Simulation summary

* CuAuO2 (P63/mmc), (10-10) surface, 12.9 Å film: MACE-MPA-0 (machine-learned potential) surface energy 0.30 J/m2